Calculated properties

Compound, Symmetry, System, Method, Remark, Magnetization M [μB per atom]
BaMn2SbAs, No. 107, -, r2SCAN, not the ground state; doubtful: it relaxed to a cell whose proportions differ from the given one's by over 8%, 1.85
SrNiP, P-6m2, on the lattice of SrPtP, rMS-RPBEl, doubtful, 0.00
MnNi7, No. 225, -1.5% biaxial strain in the (001) plane, HSE06, "doubtful: the cells may be in different spin or electronic states, so their differences needn't come from the stated change", 1.14
CoRuAu2, I-4m2, -, HSE06, -, 1.14
TiPt2Se4Te2, No. 164, +2% uniaxial strain along [11-20], LDA, -, 0.02
VReS3Se, P3m1, on the lattice of WReS3Se, vdW-DF2, -, 0.23
stannite Ag2CoSnS4, -, -, HISS, -, 0.00
Ni2GeO4, Fd-3m, +2% biaxial strain in the (001) plane, r2SCAN, -, 0.57